DFT results

tetragonal ordered Cd0.5Mg0.5S0.5Te0.5 in #119 (under 6 GPa pressure) was studied in DFT-HSE06 (remark: doubtful: the average over energy may be far from the value at the Fermi level itself, and can even change the other way), where its near-Fermi-level density of states (DOS, window half-width ≈ 0.2 eV) equals 0.024 states/eV per atom. Within DFT-r2SCAN, Ru3Pt in Imm2 (+1.5% shear strain between [100] and [010]) is found to have a near-Fermi-level density of states (DOS, window half-width ≈ 0.2 eV) of 1.043 states/eV per atom, a mean Fermi speed of 3.995 10⁵ m/s, an E(ε) − E(0) of 1.119 meV/atom and a shear stress σ_s of 1.727 GPa.